{"compound": "Sb6S4Se2Te3", "space_group": "Cm", "method": "r²SCAN+D3(BJ)", "formation energy [eV per atom]": -0.2}